Bi₂OSe₂ in P4/nmm, no. 129, (001) facet, terminated by Se over Bi; r2SCAN+rVV10; shift of the outer Se atoms toward the vacuum, relative to the slab midplane 0.12 Å
TmNiGa2 in Cmcm, (021) surface, ending in Tm over Ga; r2SCAN meta-GGA; shift of the outer Tm atoms toward the vacuum, relative to the slab midplane -0.13 Å
rubidium protactinium fluoride (Rb₂PaF₇) in C2/c, no. 15, (001) facet, terminated by F over F and Rb; r2SCAN meta-GGA; shift of the outer F atoms toward the vacuum, relative to the slab midplane 0.14 Å
LaSnO in P4/nmm, (100) surface, ending in half a plane of LaSnO over LaSnO; r2SCAN meta-GGA; shift of the outer La atoms toward the vacuum, relative to the slab midplane -0.12 Å; shift of the outer Sn atoms toward the vacuum, relative to the slab midplane -0.58 Å; shift of the outer O atoms toward the vacuum, relative to the slab midplane 0.00 Å
C₂₀H₁₂Cd₃N₁₄S₆ in P1̄, no. 2, (110) facet, terminated by S (out of CS) over C (out of CS) and CdCN; r2SCAN+rVV10; shift of the outer S atoms toward the vacuum, relative to the slab midplane -0.27 Å
tetragonal Ru₂Sn₃, (001) facet, terminated by a half layer of RuSn₂ over Ru; r2SCAN meta-GGA; shift of the outer Ru atoms toward the vacuum, relative to the slab midplane -0.63 Å; shift of the outer Sn atoms toward the vacuum, relative to the slab midplane -0.05 Å
lanthanum iron germanide (LaFe₂Ge₂) in I4/mmm, no. 139, (101) facet, terminated by Ge over Fe; r2SCAN meta-GGA; shift of the outer Ge atoms toward the vacuum, relative to the slab midplane -0.12 Å
LaZnPO in P4/nmm, no. 129, (101) facet, terminated by P over ZnO; r2SCAN meta-GGA; shift of the outer P atoms toward the vacuum, relative to the slab midplane -0.09 Å
LiSr₄B₃N₆ in Im3̄m, no. 229, (211) facet, terminated by a half layer of N over a half layer of Sr₂B₂, N, a half layer of N and LiSr₂B; r2SCAN meta-GGA; shift of the outer N atoms toward the vacuum, relative to the slab midplane -0.89 Å
orthorhombic nickel germanide, (101) facet, terminated by Ge over Ge and 2 Ni; r2SCAN meta-GGA; shift of the outer Ge atoms toward the vacuum, relative to the slab midplane -0.06 Å
intermetallic Hg₂Cd in I4/mmm, no. 139, (101) facet, terminated by Hg over Cd; r2SCAN meta-GGA; shift of the outer Hg atoms toward the vacuum, relative to the slab midplane -0.06 Å
silver cobalt telluride (AgCoTe₄) in C2/m, no. 12, (100) facet, terminated by Te over Te and AgCo; r2SCAN+rVV10; shift of the outer Te atoms toward the vacuum, relative to the slab midplane -0.02 Å